First-principles data

Crystal  Case  Functional  Remark  Result
a-InGaZnO (In:Ga:Zn = 2:1:1)  In atom (bonded to 5 O at 2.04 to 2.33 Å), defect-free quenched configuration #4  LAK on r2SCAN geometries  such values missed their lab check, which had only other elements; a learned potential made the glass  ¹¹⁵In NQCC (C_Q) 200 MHz
amorphous TiO2 with 4.1 OH per nm²  bis(ethylcyclopentadienyl)ruthenium adsorbed on a full inhibitor layer of butanethiol (bound by BuSH + OH* → C4H9S* + H2O; 2.7 per nm²), less one molecule per cell,, 1.46 nm² cell  optB88-vdW//r2SCAN+rVV10  not checked against measurements; one patch of a glass that a learned potential made  molecular E_ads, negative for exothermic adsorption -1.09 eV